First-principles data

amorphous InGaZnO4 of low density (5.53 g/cm³), Ga atom (bonded to 4 O; 3.44 Å from the defect) at interstitial H (charge -1; as a hydroxyl; nearest metals In at 2.5 Å, In at 2.7 Å, Ga at 2.9 Å, In at 3.0 Å and Ga at 3.0 Å) by LAK on r2SCAN geometries (remark: such values missed their lab check; a learned potential made the glass; it may ionize in a larger cell; metals trap two of the electrons, and in HSE06 such forms are almost never as stable as charge +1; the sign means little, as η is near 1) → nuclear quadrupole coupling constant C_Q of ⁷¹Ga -22.4 MHz